Calculated properties

Compound; Space group; Case; Functional; Remark; Magnetic moment per atom [μB per atom]
Fe5CoNi4; -; (110)-oriented film, ~8 Å slab cut parallel to {310} of the tetragonal parent structure, with Pt occupying the outermost Fe sites; DFT (r2SCAN); -; 1.75
CaMnSb2; P4/nmm; (101) surface, 4.0 Å film; DFT (r2SCAN); not the ground state; 1.00
GdTlSe2 (11-20); R-3m, No. 166; 6.2 Å thick film; hybrid DFT (HSE06); -; 1.75
VSnS4; Pmn21, No. 31; two-dimensional crystal, 2L; HSE06+D3(BJ); -; 0.17